Computed values

[r2SCAN+rVV10] RbNbO₃ crystallized in a perovskite lattice, stress-free, space group Amm2 (remark: not checked against measurements; the perovskite cell is probably only metastable; one mode may be slightly unstable): mean Rb–X distance (X = bonded atom) = 2.878 Å, shortest Rb bond length = 2.803 Å, CN_eff(Rb) = 11.8, maximum deviation of rubidium from its ideal crystallographic position = 0.12 Å, mean Nb–X distance (X = bonded atom) = 1.953 Å, shortest Nb bond length = 1.861 Å